Computed values

(100)-oriented HfF4 surface, reaction HfCl3* + F* + SiCl4(g) → HfCl4* + SiFCl3(g) at a top Hf atom (originally bonded to 6 F), simulation cell with a 1.52 nm² cross-section parallel to the surface
functional: HSE06-D3(BJ)//r2SCAN+rVV10
remark: not checked against measurements; a state may be metastable
reaction energy of ligand uptake: 0.26 eV

Ge, Al_Ge-N_Ge, at the measured lattice, charge -2, atom: N with 1 Al at 1.87 Å and 2 Ge at 1.91 to 1.92 Å, part of the defect
functional: PBEsol ΔSCF on r2SCAN geometries
remark: such values missed their lab check; one k-point can split like atoms by about 0.3 eV
N 1s XPS chemical shift vs. N on the Ge site (q = -1): -0.48 eV

TiI4 + Al(C2H5)3 → Ti(C2H5)I3 + Al(C2H5)2I (gas-phase ligand exchange)
functional: ωB97M-V//ωB97X-D3(BJ)
remark: not checked against measurements
singlet TS enthalpy at 298 K with respect to the isolated reactants (step 1 of 2): -13.1 kJ mol⁻¹

the gas-phase reaction AlCl2(OEt) → AlHCl2 + MeCHO
functional: transition-state theory on ωB97M(2)//PBE0-D3(BJ)
remark: not checked against measurements; the saddle lies below the separated products
decadic logarithm of k∞ in s⁻¹ at a temperature of 200 °C: -3.6
decadic logarithm of k∞ in s⁻¹ at a temperature of 300 °C: -0.6
decadic logarithm of k∞ in s⁻¹ at a temperature of 400 °C: 1.4

single W atom adsorbed at a close-packed step of Cu(100)
functional: r2SCAN+rVV10
remark: this method missed its lab check on metal adatoms; functionals disagree on its spin; one such structure, met by chance
adsorption energy from the free atom, once it has entered or rearranged the surface: -5.026 eV

unmodified Cu2O (111) surface, ordered monolayer of the phosphonic acid C6H7O3P (R-PO(OH)2 → RPO3H* + H*, R = phenyl, H* on a surface anion), coverage 3.23 molecules nm⁻², 1 per surface cell
functional: rev-vdW-DF2
remark: this kind of calculation missed its lab check; such tilts were far too large; a non-stoichiometric surface may be more stable; includes a rearrangement of the surface
angle between the chain axis and the surface normal: 38 deg

SiHMe(OEt)2 adsorbed on hydroxylated α-Al2O3(0001), with 15.3 bridging OH per nm², intact molecule, surface coverage 0.73 nm^-2
functional: RPBE-D3//r2SCAN+rVV10
remark: not checked against measurements
E_ads (negative for stable adsorption): -1.06 eV

ion-pair production in the gas phase (e + Ge(O)H → GeO⁺ + H⁻ + e)
functional: PBE0-D3(BJ)//ωB97X-D3(BJ)
remark: not checked against measurements
thermodynamic threshold (T = 0 K): 10.86 eV

the aqueous equilibrium [NbF4(OH)(H2O)] ⇌ [NbOF4(H2O)]⁻ + H⁺
functional: PBE0-D3(BJ)/SMD//B3LYP-D4 with 12 explicit outer waters
remark: the same calculation in ωB97M-V/SMD missed its lab check; the method's mean absolute error on like measurements is 2.2 log units; a species often fell apart among outer waters
pKa value at 25 °C: -3.8

gaseous CF3CHO⁺, doublet, cation of: trifluoroacetaldehyde
functional: ωB97X-D3(BJ)
bond length r(C-F): 1.291 Å
R_C–C: 1.856 Å
bond length r(C-H): 1.109 Å
bond length r(C-O): 1.150 Å

c-[C(C(C)(CH3))CCC(CH2)CHCH]* → c-[C(C(C)(CH3))CCC(CH)CHCH]* + H* on Ru(0001)
functional: rev-vdW-DF2
remark: this method missed its lab check
reaction barrier measured from the adsorbed reactant: 0.84 eV

(2×1) phase of H-covered Ge(001), reaction H* + H* → H2(g) (recombinative desorption) at the two atoms of one dimer (Ge-H and Si-H), cell cross-section 2.56 nm² parallel to the surface
functional: r2SCAN+rVV10
remark: other bonds change too; the surface rearranged as it relaxed
transition-state interatomic distance of the H–H bond made in the reaction: 1.02 Å
d(Ge–H) at the TS (bond cleaved): 2.08 Å
d(Si–H) at the TS (bond cleaved): 1.65 Å
lower bound on the imaginary frequency of the transition state: 931 cm^-1

hexagonal La2O3 [P-3m1], vacancy of La next to a vacancy of O, charge -2, spin 1/2, on the O site with 4 La at a mean 2.39 Å, about Cs symmetry, nucleus: La with 7 O at 2.36 to 2.75 Å, 5.51 Å from the atom with the most spin
functional: HSE
atomic spin population (Voronoi partitioning): 0.001 electrons

C54-TiSi2(111) surface step SiH4(a) → SiH3(a) + H(a) (Si-terminated, 3.7 N(CH3)2/nm² preadsorbed), 1.36 nm² of surface per periodic cell
functional: r2SCAN+rVV10//rev-vdW-DF2
remark: the same calculation in rev-vdW-DF2 missed its lab check on clean surfaces' barriers; the barrier may be far too high, as the top wasn't joined to the reactant; no saddle, as the path falls straight to the products
energy of the highest point on the proposed reaction path with respect to the isolated adsorbed products: 0.80 eV
highest energy on the proposed pathway, relative to the vapour-phase reactant: 0.17 eV

MoO2Cl2(ads) → MoO2Cl(ads) + Cl(ads) on Mo(110) at a Cl precoverage of 8.0 nm⁻², 1.12 nm² of surface per periodic cell
functional: RPBE//rev-vdW-DF2
remark: the layer rearranges into a higher form than its reference, and a lower one may exist
energy of the activated complex relative to the reactant in the gas phase: 1.70 eV
ΔE_a,app (covered − clean), with gas-phase reference states: 4.09 eV

one Ni atom filling a single Co vacancy 0.7 Å beneath the Si-terminated (111) facet of CoSi2
functional: r2SCAN+rVV10 on rescaled rev-vdW-DF2 geometries
remark: the same calculation in rev-vdW-DF2 missed its lab check on pure metals; the thin clean slab is slightly more stable with its upper planes slid
substitution energy (Ni taken from ferromagnetic solid Ni, Co returned to ferromagnetic solid Co): -0.34 eV
E_segr from a like site at 3.8 Å depth to this site (negative if exothermic): -0.13 eV